Computed values

Calculations on a Ga atom (bonded to 4 O; 2.76 Å from the defect) at interstitial H (charge -1; as a hydroxyl; nearest metals Ga at 2.3 Å, Zn at 2.4 Å, Zn at 2.7 Å, Ga at 2.8 Å and In at 2.9 Å) in amorphous InGaZnO4 of low density (5.53 g/cm³) with HSE06 on r2SCAN geometries (remark: such values missed their lab check; a learned potential made the glass; metals trap two of the electrons, and in HSE06 such forms are almost never as stable as charge +1) yield a ⁷¹Ga QCC (C_Q) of 16.1 MHz.